* thermal ALD of TiSi2 on Si/Ti-terminated C54-TiSi2(131) (axes a < b < c) from Ti(N(CH3)2)2Cl2, then Si2Cl6, then H2, doses: 10 Pa for 2 s then 100 Pa for 10 s then 100 Pa for 10 s, with 5 s purges: a mean-field microkinetic model on r²SCAN+rVV10//rev-vdW-DF2 (worse than guessing on published processes) (remark: this model missed its lab check; growth from the precursor alone may be false; the model has no sink for the precursor's carbon, so any that stays limits growth; saturation is unsure, as dense layers rebuild the surface; no growth of TiSi2, with solid TiN favoured; that may be false, as this functional puts deposition too far uphill) net Si growth per cycle (100 °C) 0.00 atoms/nm², net Ti growth per cycle (100 °C) 0.00 atoms/nm², net Si growth per cycle (200 °C) 0.010 atoms/nm², net Ti growth per cycle (200 °C) 0.00 atoms/nm², net Si growth per cycle (300 °C) 0.00 atoms/nm², net Ti growth per cycle (300 °C) 0.0074 atoms/nm²
* thermal ALD of MoSi2 on Si-terminated tetragonal MoSi2(112) from Mo(N(CH3)2)4, then SiHCl3, then H2, doses: 10 Pa for 2 s then 100 Pa for 10 s then 100 Pa for 10 s, with 5 s purges: a mean-field microkinetic model on rev-vdW-DF2 (worse than guessing on published processes) (remark: this model missed its lab check; growth from the precursor alone may be false; the model has no sink for the precursor's carbon, so any that stays limits growth; unlimited, CVD-like growth from an endless supply of gas, off the film's composition, with solid MoC favoured) net Si growth per cycle (300 °C) 0.025 atoms/nm²
* thermal ALD of Ti5Si3 on Si/Ti-terminated Ti5Si3(0001) from TiF4, then SiCl4, then H2, doses: 10 Pa for 2 s then 100 Pa for 10 s then 100 Pa for 10 s, with 5 s purges: a mean-field microkinetic model on r²SCAN+rVV10//rev-vdW-DF2 (worse than guessing on published processes) (remark: this model missed its lab check; some by-products' volatility is assumed; etching; that may be false, as this functional puts deposition too far uphill) net Si growth per cycle (300 °C) -0.28 atoms/nm², net Ti growth per cycle (300 °C) -0.46 atoms/nm²
* CoSi growth by thermal ALD on mixed Co/Si-terminated CoSi(100) with the pulse sequence Co(C5H5)(CO)2–Si₂Cl₆–H₂, doses: 10 Pa for 2 s then 100 Pa for 10 s then 100 Pa for 10 s, with 5 s purges: a mean-field microkinetic model on rev-vdW-DF2 (worse than guessing on published processes) (remark: this model missed its lab check; growth from the precursor alone may be false; the model has no sink for the precursor's carbon, so any that stays limits growth; some by-products' volatility is assumed; no growth of CoSi; that may be false, as this functional puts deposition too far uphill; not yet steady) net Si growth per cycle (100 °C) 0.031 atoms/nm²
* thermal ALD of ZrSi2 on Si-terminated ZrSi2(021) (axes c < a < b) from Zr(N(CH3)2)3Cp, then SiH3N(CH3)2, doses: 10 Pa for 2 s then 100 Pa for 10 s, with 5 s purges: a mean-field microkinetic model on r²SCAN+rVV10//rev-vdW-DF2 (worse than guessing on published processes) (remark: this model missed its lab check; the model has no sink for the precursor's carbon, so any that stays limits growth; no growth of ZrSi2, with solid Si3N4 favoured; that may be false, as this functional puts deposition too far uphill) net Si growth per cycle (100 °C) 0.00 atoms/nm², net Zr growth per cycle (100 °C) 0.00 atoms/nm², net Si growth per cycle (200 °C) 0.00 atoms/nm², net Zr growth per cycle (200 °C) 0.00 atoms/nm², net Si growth per cycle (400 °C) 0.00 atoms/nm², net Zr growth per cycle (400 °C) 0.00 atoms/nm²